Simulation summary

- Si substituting for Co at the symmetric Σ3 [1-10] tilt grain boundary with (112) boundary plane in fluorite CoSi2, substituting on the most compressed Co site, one antisite atom per 1.04 nm²: r2SCAN meta-GGA (remark: not checked against measurements) segregation energy from a substitutional site in bulk CoSi2 (negative if bound) 0.56 eV